DFT results

HSE06-D3(BJ)//r2SCAN+rVV10 predicts that the reaction O-H* + ZrCp(NMe2)3 → O-Zr(C5H5)(NMe2)2* + HNMe2 (ZrCp(NMe2)3 = (cyclopentadienyl)tris(dimethylamido)zirconium) at a full inhibitor layer of (dimethylamino)trimethylsilane (bound by SiMe3(NMe2) + H* → SiC3H9* + C2H7N; 2.5 per nm²) on non-crystalline HfO2 with 6.7 surface OH groups per square nanometer (1.19 nm² periodic slab model) (remark: not checked against measurements; a surface atom is drawn up, over an unknown barrier; an unconfirmed saddle; one patch of a glass that a learned potential made) has an ETS relative to the separated reactants of 1.22 eV and an energy barrier with respect to the adsorbed state of 2.12 eV.
r2SCAN+rVV10 gives the reaction O-H* + Mo(MeCp)(CO)2(NO) → O-Mo(CO)2(NO)* + MeCpH (Mo(MeCp)(CO)2(NO) = dicarbonyl(methylcyclopentadienyl)(nitrosyl)molybdenum) at a full inhibitor layer of acetic acid (bound by AcOH + OH* → C2H3O2* + H2O; 3.4 per nm²) on non-crystalline SiO2 with 4.1 surface OH groups per square nanometer (1.45 nm² periodic slab model) (remark: one patch of a glass that a learned potential made; the slab has a lower form) a dTS(H–C), reacting atoms of 1.52 angstrom, a dTS(Mo–O), reacting atoms of 2.37 angstrom, a dTS(O–H), reacting atoms of 1.19 angstrom, a reacting molybdenum–carbon distance at the transition state, shortest of 5 of 2.47 angstrom and a rTS(Mo–C), longest of 5 reacting contacts of 3.61 angstrom.
transition-state theory on rev-vdW-DF2//r2SCAN+rVV10 predicts that the reaction [C2H3O2]* + Mo(CO)6 → [C2H3O2]Mo(CO)5* + CO at a full inhibitor layer of acetic acid (bound by AcOH → C2H3O2* + ½ H2; 5.6 per nm²), less one molecule per cell, on TiN (100), bare (supercell area 1.78 nm², p_gas = 10 Pa) (remark: not checked against measurements; an upper limit; with estimated vibrations) has an Arrhenius activation energy Ea with the adsorbed state as initial state, T = 250 °C of 1.48 eV, a log10 of the rate constant from the adsorbed state in s⁻¹ at 250 °C of -1.2 and a log10 of the reactive sticking probability at 250 °C of -14.5.
RPBE//r2SCAN+rVV10 gives the reaction Ru(acac)3 → Ru(acac)2* + acac* (Ru(acac)3 = tris(acetylacetonato)ruthenium) on clean Co(0001) (1.47 nm² periodic slab model) (remark: not checked against measurements) a reaction energy to the adsorbed products relative to the separated reactants (annealed surface) of 2.03 eV.
r2SCAN+rVV10 gives Mo(CO)6 adsorbed on bare tetragonal W2N(001), of the β-Mo2N type (1.46 nm² cell) (remark: not checked against measurements; a lower, reacted state exists; its electronic state is in doubt; the slab has a lower form) an E_ads of the molecule (negative = bound) of -4.68 eV.
transition-state theory on optB88-vdW//r2SCAN+rVV10 predicts that HfCl4 adsorbed on a full inhibitor layer of trimethoxy(propyl)silane (bound by Si(nPr)(OMe)3 + H* → SiC5H13O2* + CH4O; 2.0 per nm²) on non-crystalline TiO2 with 4.1 surface OH groups per square nanometer (1.46 nm² periodic slab model) (remark: not checked against measurements; it binds more strongly between the inhibitors; one patch of a glass that a learned potential made; with estimated vibrations) has a log10 of the molecular desorption rate constant in s⁻¹ at 150 °C of 0.5, a log10 of the molecular desorption rate constant in s⁻¹ at 250 °C of 3.8 and a log10 of the molecular desorption rate constant in s⁻¹ at 350 °C of 6.1.
r2SCAN+rVV10 gives tricarbonyl(trimethylenemethane)ruthenium adsorbed on a full inhibitor layer of aniline (bound by aniline → C6H6N* + ½ H2; 3.4 per nm²) on bare W-terminated WC(0001) (0.88 nm² periodic slab model) (remark: the layer has a lower form) a shortest distance from the molecule's O to an inhibitor's H of 2.47 angstrom, an elevation of the precursor's Ru above the highest non-hydrogen atom of the undisturbed layer of 1.8 angstrom and a sum of the Bader net atomic charges over the adsorbed molecule of -0.04 e.
transition-state theory on r2SCAN+rVV10 gives the reaction Si-H* + MoF6 → Si-MoF5* + HF on 4H-SiC(0001), with one H on each top Si atom (0.98 nm² cell, gas at 10 Pa) (remark: this method missed its lab check on sticking probabilities; an electron probably moves on adsorption; its electronic state is in doubt; on the hexagonally stacked one of this polytype's two terraces; with estimated vibrations) a log10 of the site-normalised net rate (s⁻¹) at 150 °C, parallel reactions not considered of -26.9, a log10 of the site-normalised net rate (s⁻¹) at 250 °C, parallel reactions not considered of -21.7, a log10 of the site-normalised net rate (s⁻¹) at 350 °C, parallel reactions not considered of -18.2 and a log10 of the site-normalised net rate (s⁻¹) at 450 °C, parallel reactions not considered of -15.7.
transition-state theory on optB88-vdW//r2SCAN+rVV10 gives tetrakis(dimethylamido)hafnium adsorbed on a full inhibitor layer of octylphosphonic acid (bound by OctPO3H2 + NH2* → PC8H18O3* + NH3; 4.3 per nm²) on amorphous Si3N4 with surface densities of 4.3 NH2 and 4.3 NH per nm² (1.16 nm² periodic slab model) (remark: not checked against measurements; one patch of a glass that a learned potential made; the slab has a lower form; with estimated vibrations) a log10 of the molecular desorption rate constant in s⁻¹ at 150 °C of 10.2, a log10 of the molecular desorption rate constant in s⁻¹ at 250 °C of 11.9 and a log10 of the molecular desorption rate constant in s⁻¹ at 350 °C of 13.0.
optB88-vdW//r2SCAN+rVV10 predicts that the reaction O-[C6H11]* + HfCl4 → O-HfCl3* + [C6H11]Cl at a full inhibitor layer of 3-hexyne (bound by hexyne + H* → C6H11*; 2.7 per nm²) on a-WO3 with 4.1 OH/nm² (W native oxide model) (1.46 nm² periodic slab model) (remark: not checked against measurements; one patch of a glass that a learned potential made) has a reaction energy from the separated reactants to the adsorbed products of -0.06 eV.
transition-state theory on optB88-vdW//r2SCAN+rVV10 predicts that the reaction Si-H* + MoO2Cl2 → Si-MoO2Cl* + HCl on H-terminated Si(110) (one H per top-layer Si atom) (supercell area 1.25 nm², p_gas = 10 Pa) (remark: r2SCAN+rVV10 missed its lab check on sticking probabilities; a higher saddle may lie on the way; a spin crossing wasn't calculated; an unconfirmed saddle; from a constrained structure, not a true saddle) has a log10 of the rate constant from the adsorbed state in s⁻¹ at 250 °C of -4.0.
optB88-vdW//r2SCAN+rVV10 predicts that the reaction Ir(MeCp)(chd) → C12H14Ir* + H* (by C-H scission; Ir(MeCp)(chd) = (1,3-cyclohexadiene)(methylcyclopentadienyl)iridium) on clean Ru(0001) (1.01 nm² periodic slab model) (remark: not checked against measurements) has a reaction energy to the adsorbed products relative to the separated reactants (annealed surface) of -3.23 eV.
transition-state theory on HSE06-D3(BJ)//r2SCAN+rVV10 predicts that H2 adsorbed on AlN(0001), with NH2 on three in four of the top Al atoms and NH3 on the rest, carrying the product of Mo(cht)(CO)3 → Mo(cht)(CO)2* + CO (1.00 nm² cell, gas at 10 Pa) (remark: not checked against measurements; the polar slab has an unscreened field) has a base-10 logarithm of the equilibrium fractional coverage of the intact adsorbate at 250 °C, without reactions of -7.0.
transition-state theory on rev-vdW-DF2//r2SCAN+rVV10 predicts that the reaction O-H* + MoO2(acac)2 → O-MoO2(acac)* + Hacac (MoO2(acac)2 = bis(acetylacetonato)dioxomolybdenum) at a full inhibitor layer of aniline (bound by aniline + OH* → C6H6N* + H2O; 4.5 per nm²) on amorphous Al2O3 with 7.2 OH per nm² (1.11 nm² cell, gas at 10 Pa) (remark: not checked against measurements; a surface atom is drawn up, over an unknown barrier; crowded by its periodic images; from a constrained structure, not a true saddle; one patch of a glass that a learned potential made; the final products' energy is unknown; the slab has a lower form; with estimated vibrations) has a log10 of the site-normalised net rate (s⁻¹) at 150 °C, parallel reactions not considered of -61.8, a log10 of the site-normalised net rate (s⁻¹) at 250 °C, parallel reactions not considered of -50.9 and a log10 of the site-normalised net rate (s⁻¹) at 350 °C, parallel reactions not considered of -43.4.
HSE06-D3(BJ)//r2SCAN+rVV10 predicts that the reaction Ru(PhEt)(Et-chd) → RuC8H12* + C8H10* (and then C8H10 leaves to the gas; Ru(PhEt)(Et-chd) = (1-ethyl-1,4-cyclohexadiene)(ethylbenzene)ruthenium) on amorphous Ta2O5 with 4.7 OH per nm² (1.27 nm² cell) (remark: not checked against measurements; one patch of a glass that a learned potential made; the slab has a lower form) has a reaction energy to the adsorbed products relative to the separated reactants (annealed surface) of -0.54 eV, a reaction energy from the separated reactants to the separated products, with the surface annealed of 0.32 eV and a desorption energy E_des of the gas-phase product of 0.87 eV.
optB88-vdW//r2SCAN+rVV10 predicts that the reaction [C6H5N]H* + Ta(NMe2)5 → [C6H5N]Ta(NMe2)4* + HNMe2 (Ta(NMe2)5 = pentakis(dimethylamido)tantalum) at a full inhibitor layer of aniline (bound by aniline → C6H6N* + ½ H2; 2.7 per nm²) on clean W(110) (1.48 nm² periodic slab model) (remark: not checked against measurements) has an ETS relative to the separated reactants of 0.65 eV, an energy barrier with respect to the adsorbed state of 1.87 eV, a reaction energy from the separated reactants to the adsorbed products of 0.04 eV and an energy of the separated products relative to the separated reactants of 0.40 eV.